Simulation summary

MoO₃/Mo(321); detailed balance with unit sticking on RPBE//rev-vdW-DF2 (remark: the same calculation in rev-vdW-DF2 missed its lab check on binding energies); log10 of the desorption rate constant in s⁻¹ (200 °C) -43.8; log10 of the desorption rate constant in s⁻¹ (300 °C) -33.0; log10 of the desorption rate constant in s⁻¹ (400 °C) -25.5
MoOBr₂ on the Mo/Si-terminated (110) surface of tetragonal MoSi₂; detailed balance with unit sticking on r2SCAN+rVV10//rev-vdW-DF2 (remark: the same calculation in rev-vdW-DF2 missed its lab check on binding energies); log10 of the desorption rate constant in s⁻¹ (200 °C) -31.5; log10 of the desorption rate constant in s⁻¹ (300 °C) -22.6; log10 of the desorption rate constant in s⁻¹ (400 °C) -16.4